{"compound": "alpha-germanium(II) selenide", "space_group": "Pnma", "measured": "band gap 1.1 eV (orthorhombic distorted rocksalt)", "method": "HSE06", "calculated band gap [eV]": 1.16}
{"compound": "Na5InO4", "space_group": "P-42m", "method": "r²SCAN", "volume [Å³ per atom]": 16.4}
{"compound": "NaAuCO3", "space_group": "C2/c", "method": "r²SCAN", "volume [Å³ per atom]": 13.6}
{"compound": "cobalt dihydroxide", "space_group": "P2_12_12_1", "method": "r2SCAN+rVV10", "magnetic moment [μB per atom]": 0.00}
{"compound": "BaPbLaFeO6", "space_group": "P21", "method": "r2SCAN+U", "formation energy [eV per atom]": -2.38}
{"compound": "cesium nonachlorodibismuthate", "space_group": "R3m", "method": "r2SCAN+rVV10", "magnetic moment [μB per atom]": 0.00}
{"compound": "Sr2Eu2Sb2O", "space_group": "I4/mmm", "method": "r2SCAN+rVV10", "remark": "the magnetic order is undecided", "magnetic moment [μB per atom]": 2.00}
{"compound": "Tc3O8", "space_group": "Cmmm", "method": "r²SCAN", "density [g/cm³]": 4.97, "cohesive energy [eV/atom]": 5.26, "states at Fermi level [per eV per atom]": 0.279}
{"compound": "Tl3YBr6", "space_group": "P2_1/c", "method": "HSE06", "calculated least direct gap [eV]": 4.20}
{"compound": "Na3B2Cl9", "space_group": "P-1", "method": "r2SCAN+rVV10", "volume [Å³ per atom]": 24.5}
{"compound": "Y2BiS3Cl3", "space_group": "Pmmn", "method": "r2SCAN+D4", "density [g/cm³]": 3.98, "energy above competing phases [meV/atom]": 49}
{"compound": "Ba3Ag3Sb2As", "space_group": "R32", "method": "HSE06", "calculated least direct gap [eV]": 1.09}
{"compound": "Tl2IBr", "space_group": "Fm-3m", "method": "rev-vdW-DF2", "formation energy [eV per atom]": -0.73}
{"compound": "Au2TeS2", "space_group": "P2/c", "method": "r2SCAN+rVV10", "formation energy [eV per atom]": 0.01}
{"compound": "PbFCl-type calcium chlorofluoride", "method": "rev-vdW-DF2", "formation energy [eV per atom]": -3.39}
{"compound": "MgIr3B2", "space_group": "P6/mmm", "method": "r²SCAN", "formation energy [eV per atom]": -0.34}